First-principles data

## amorphous Fe78B12Zr10
DFT-r2SCAN results
remark: a learned potential made the glass
density: 7.355 g/cm³
mean coordination: 12.3
mean bond length: 2.586 Å
formation energy: 0.0377 eV/atom

## Co74Hf15B11 glass
DFT-r2SCAN results
remark: a learned potential made the glass
density: 10.13 g/cm³
mean coordination: 12.1
mean bond length: 2.542 Å
formation energy: -0.0608 eV/atom